| Formula | Case | Theory | Remark | Result |
|---|---|---|---|---|
| wurtzite-structure GaN with 16.7% of its cation sites occupied by Lu | (0001) thin film under +3% biaxial strain, one quasirandom Ga40Lu8N48 supercell | r²SCAN | not checked against measurements | lattice parameter a 3.371 Å; c-axis length 5.122 Å |
| vacant O site near the boundary between a nitrided SiO2 film and the polar faces of the 4H polytype of SiC | 3.4 Å into the amorphous SiO2 from interface 2, the C face, (000-1), of 4H-SiC against nitrided SiO2, at a site bonded to 2 Si, Fermi level at the VBM of 4H-SiC, against O2 molecules | HISS | one site in one model; not checked against measurements | ΔEf, charge state 0 5.24 eV |